First-principles data

crystal; theory; ΔE vs. initial structure [eV]
Si: silicon with 2 Si removed, in charge state +1, structure 81c871; r²SCAN; -1.62